Calculated properties

With GGA-PBEsol, we obtain for UBi2O6 (P-3m1) (+2% biaxial strain in the (0001) plane) (remark: doubtful: two programs disagree under PBEsol) a hole eff. mass (directional harmonic avg.) of 1.617 m₀.